Computed values

| crystal | space group | case | method | remark | result | measured |
|---|---|---|---|---|---|---|
| ordered ScCu₂Ga₁.₅Al₀.₅ | P4̄m2, #115 | - | DFT-PBEsol | - | density of states within about 0.4 eV of the Fermi level 0.523 states/eV per atom | - |
| MoRhCo2 | P3m1 | (11-20) surface, 4.0 Å film | DFT (LDA) | - | work function 4.25 eV | - |
| CdS₃Zn₂ | P31m, #157 | Se-on-S substitution (next to 2 Cd and 2 Zn), substituted fraction x = 1/18 | DFT (r2SCAN) | - | computed widest gap near the Fermi level 2.086 eV; computed gap between filled and empty levels 2.086 eV | - |
| As₂RhSi₃ | P1, #1 | - | DFT (r2SCAN) | doubtful | computed widest gap near the Fermi level 0.639 eV; computed gap between filled and empty levels 0.639 eV | - |
| HfN₃NbTi | P3m1, #156 | (112̄0) surface, film 9.3 angstroms in thickness | hybrid DFT (HSE06) | - | density of states within about 0.2 eV of the Fermi level 0.325 states/eV per atom | - |
| MgY2 | Cmcm | - | hybrid DFT (HSE06) | - | computed band gap 0.00 eV | - |
| ordered Mg₀.₂₅Hg₀.₇₅S₀.₇₅Se₀.₂₅ | R3m, #160 | (112̄0) surface, film 8.3 angstroms in thickness | DFT-PBEsol | - | surface energy 0.28 J/m² | - |
| La₂NiSn₄ | Amm2, #38 | (010) surface, film 9.0 angstroms in thickness | hybrid DFT (HSE06) | - | density of states within about 0.2 eV of the Fermi level 0.528 states/eV per atom | - |
| TaMn2Ga | Fm-3m | - | SCAN+rVV10 | - | density of states within about 0.4 eV of the Fermi level 0.576 states/eV per atom; spin polarisation near the Fermi level -5.47 %; largest spin moment on one atom 3.174 μB | - |
| HfRuSi | Pnma, #62 | (100) surface, film 15.9 angstroms in thickness | WC | - | work function 4.77 eV | - |
| LaPt₄Zn | Cmmm, #65 | - | DFT (r2SCAN) | - | lattice constant a 5.541 Å; lattice constant b 8.935 Å; lattice constant c 4.433 Å | - |
| Al₄GaInP₆ | P1, #1 | - | r²SCAN+D3(BJ) | doubtful: it includes the strain energy of another functional's geometry | energy of mixing from InAl2P3 and GaAl2P3 in the Cc structure 4.552 meV/atom | - |
| PbS₃Sn₂ | P3̄m1, #164 | (112̄0) surface, film 6.1 angstroms in thickness | sX-LDA | - | computed band gap 0.00 eV | - |
| enargite-type Cu₃PSe₄ | - | Mn-on-Cu substitution (site 2 of 2), substituted fraction x = 1/12 | SOGGA11 | doubtful: the moment doesn't fit the electron count, so bands are partly filled on this k-mesh | net spin moment of the cell 4.115 μB; largest spin moment on one atom 3.916 μB | - |
| Ir₂La₃PtSn₃ | P6̄2m, #189 | - | DFT (r2SCAN) | - | density of states within about 0.2 eV of the Fermi level 0.468 states/eV per atom | - |
| Mo₂N₄TiV | P2/m, #10 | - | DFT (r2SCAN) | - | volume 9.5 Å³ per atom | - |
| MoO3-II | P21/m | Cr substituting for Mo, 1 in 8 | r²SCAN+rVV10 | - | computed widest gap near the Fermi level 1.925 eV; computed gap between filled and empty levels 1.925 eV | undoped MoO3 (Pnma): optical gap 3.05 eV |
| MnN₃SrZr | P2₁/m, #11 | (110) surface, film 9.0 angstroms in thickness | hybrid DFT (HSE06) | doubtful: it includes the strain energy of another functional's geometry | surface energy 1.04 J/m² | - |
| Si₂Ti | P3₂12, #153 | Ir-on-Ti substitution, substituted fraction x = 1/9 | rMS-RPBEl | doubtful: it includes the strain energy of another functional's geometry | substitution energy 0.27 eV | - |
| ScAg3Zn2 | P63/mmc | (10-10) surface, 3.9 Å film | DFT (r2SCAN) | - | mean distance to the nearest neighbour 2.670 Å; distance between the film's outermost nuclei 3.008 Å; shortest distance between two atoms 2.575 Å | - |
| InPd₇Sb₂ | I4/mmm, #139 | - | PET-MAD-S 1.6 (machine-learned potential) | - | bulk modulus 126 GPa | - |
| AgScTe₂ | P3̄m1, #164 | (112̄0) surface, film 10.4 angstroms in thickness | HISS+SOC | - | ionization potential 5.71 eV | - |
| Al₅Co₂Ta | P2/m, #10 | - | DFT-PBEsol | - | density of states within about 0.4 eV of the Fermi level 0.612 states/eV per atom | - |
| CuPt₆W | P4/mmm, #123 | - | OFR2 | - | density of states within about 0.4 eV of the Fermi level 0.721 states/eV per atom | - |
| Ge₂MoSi₄W₂ | I4mm, #107 | (110) surface, film 6.9 angstroms in thickness | rev-vdW-DF2 | doubtful: it includes the strain energy of another functional's geometry | surface energy 2.26 J/m² | - |
| BiGaO₄ | Cmmm, #65 | (100) surface, film 9.9 angstroms in thickness | HSE12 | - | ionization potential 7.96 eV | - |
| NOSbTh₂ | I4̄m2, #119 | - | hybrid DFT (HSE06) | - | computed band gap 1.01 eV | - |
| CoGaNiTi | F4̄3m, #216 | Mo-on-Ti substitution, substituted fraction x = 1/8 | DFT (r2SCAN) | - | lattice constant a 5.852 Å; mean distance from the doped site to its 8 nearest neighbours 2.536 Å; change in volume per atom 0.350 % | - |
| Zr3Ni4Bi2Sb2 | Fmm2 | Nb substituting for Zr (site 2 of 2), 1 in 9 | vdW-DF-C09 | doubtful: it includes the strain energy of another functional's geometry | substitution energy 1.65 eV | - |
| ordered Hf₀.₆Zr₀.₄N | I4/mmm, #139 | - | DFT (r2SCAN) | - | lattice constant a 3.216 Å; lattice constant c 22.77 Å | - |
| CdCsCuS₂ | Cmme, #67 | - | DFT-PBEsol | - | elastic Debye temperature 158.8 K | - |
| La₄Pt | I4/m, #87 | Zn-on-Pt substitution, substituted fraction x = 1/5 | HSE03 | - | density of states within about 0.4 eV of the Fermi level 1.138 states/eV per atom | - |